First-principles data

compound  space group  experiment  functional  result
Ge2TeS  P21/m, #11  -  r2SCAN meta-GGA  elastic constant (C11) 79.8 GPa; elastic constant (C12) -0.5 GPa; elastic constant (C13) -4.5 GPa; elastic constant (C22) 81.8 GPa; elastic constant (C23) 27.4 GPa; elastic constant (C33) 26.4 GPa
Rb2PmYSe4  P2/m, #10  -  r2SCAN+rVV10 shifted to the HSE06 gap  refractive index at long wavelengths 2.27; electronic permittivity 5.14; refractive index at 589 nm 2.42; birefringence at long wavelengths 0.111; birefringence at 589 nm 0.155; onset of direct absorption at 1 per μm 3.30 eV
Au8SnSb6  P-1  -  r2SCAN meta-GGA  plasma frequency 3.35 eV; rms Fermi velocity 5.83 ×10⁵ m/s; resistivity times mean free path 27.2 ×10⁻¹⁶ Ω m²; lowest plasma frequency 2.97 eV; highest plasma frequency 3.95 eV; resistivity times mean free path along best axis 20.6 ×10⁻¹⁶ Ω m²
CeNdOsI  R3m  -  r2SCAN+rVV10  energy of formation -0.67 eV/atom
C15H24Cl2FeN24O8  R3, #146  -  r2SCAN+rVV10  electrons per atom (filled shells, Fe 3d) 6.6; band centre from the valence band top (filled shells, Fe 3d) -0.64 eV; electrons per atom (filled shells, C 2p) 2.7; band centre from the valence band top (filled shells, C 2p) -6.20 eV; electrons per atom (filled shells, O 2p) 4.7; band centre from the valence band top (filled shells, O 2p) -3.74 eV
V2Ni3Ge  P63/mmc  -  r2SCAN meta-GGA  energy of formation -0.28 eV/atom
Ti4Zn3Ga  Pmmm, #47  -  r2SCAN meta-GGA  plasma frequency 4.01 eV; rms Fermi velocity 4.60 ×10⁵ m/s; resistivity times mean free path 14.7 ×10⁻¹⁶ Ω m²; lowest plasma frequency 2.94 eV; highest plasma frequency 4.67 eV; resistivity times mean free path along best axis 11.0 ×10⁻¹⁶ Ω m²
Zn  C2/m, #12  -  r2SCAN meta-GGA  absorption of a small sphere in water (400 to 700 nm) 4.4 μm²/μm³; absorption of a small sphere in water (700 to 1350 nm) 3.3 μm²/μm³
Sc3Mg  P63/mmc, #194  -  r2SCAN meta-GGA  permittivity at 633 nm (ε1) 0.13; permittivity at 633 nm (ε2) 14
La2Sc3Si4  P21/c  -  r2SCAN meta-GGA  mean Bader charge (La) 1.32 e; mean Bader charge (Sc) 1.48 e; mean Bader charge (Si) -1.77 e
HfZrNiCu  Amm2, #38  -  r2SCAN meta-GGA  mean Bader charge (Hf) 1.41 e; mean Bader charge (Zr) 1.42 e; mean Bader charge (Ni) -1.48 e; mean Bader charge (Cu) -1.35 e
Sc11Ir4  Fm-3m, #225  -  r2SCAN meta-GGA  energy of formation -0.75 eV/atom
NiAuAl4  P4/mmm, #123  -  r2SCAN meta-GGA  states at the Fermi level 0.34 per eV per atom
LaInF6  Fm-3m, #225  -  r2SCAN meta-GGA  mean Bader basin volume (La) 19.7 Å³; mean Bader basin volume (In) 11.2 Å³; mean Bader basin volume (F) 17.9 Å³
γ-NaFeO2  -  -  r2SCAN+U  elastic constant (C11) 75.3 GPa; elastic constant (C12) 57.9 GPa; elastic constant (C13) 75.9 GPa; elastic constant (C33) 136 GPa; elastic constant (C44) 37.6 GPa; elastic constant (C66) 31.7 GPa
Ba2MnCrO6  C2/m, #12  -  r2SCAN+U  elastic constant (C46) 0.3 GPa
LuO(IO3)  Pca21, #29  -  r2SCAN+rVV10  field gradient Vzz (Lu) 19.1 ×10²¹ V/m²; field gradient's asymmetry (Lu) 0.29; quadrupole coupling size (Lu) 1613 MHz; highest NQR line (Lu) 343 MHz; field gradient Vzz (I) -58.0 ×10²¹ V/m²; field gradient's asymmetry (I) 0.17
Ag2SnSe3  Cmc21, #36  Ag2SnSe3 (phase not stated): band gap = 0.81 eV (293 K, photoelectric gap, photoconductivity)  r2SCAN+rVV10  theoretical least direct gap 0.17 eV; theoretical band gap with spin-orbit coupling 0.12 eV
BaB2Te2S6  P-1  -  r2SCAN+rVV10  distance to the next valence band 0.28 eV
CePt5  P6/mmm, #191  -  r2SCAN meta-GGA  plasma frequency 4.17 eV; rms Fermi velocity 3.56 ×10⁵ m/s; resistivity times mean free path 11.4 ×10⁻¹⁶ Ω m²; lowest plasma frequency 3.64 eV; highest plasma frequency 5.05 eV; resistivity times mean free path along best axis 8.20 ×10⁻¹⁶ Ω m²
KCaCd2F8  Pmmm, #47  -  r2SCAN meta-GGA  nearest neighbours (F–F) 1.91 Å; nearest neighbours (Cd–F) 2.30 Å; nearest neighbours (Ca–F) 2.32 Å; nearest neighbours (K–F) 2.60 Å
Ti2Pt9Sn  P4/mmm, #123  -  r2SCAN meta-GGA  mean Bader charge (Ti) 1.71 e; mean Bader charge (Pt) -0.51 e; mean Bader charge (Sn) 1.17 e
LaRh4In  F-43m, #216  -  r2SCAN meta-GGA  unscreened plasma energy of free electrons 3.73 eV; lowest plasmon 10.64 eV; plasmonic quality −ε1/ε2 at 633 nm 0.29; sunlight absorbed by an opaque piece 35 %; daylight through a 10 nm film 18 %; mean interband ε2 from 800 to 2500 nm 53
LaRuZn2  Pnma  -  r2SCAN meta-GGA  absorption of a small sphere in water (400 to 700 nm) 13 μm²/μm³; absorption of a small sphere in water (700 to 1350 nm) 4.8 μm²/μm³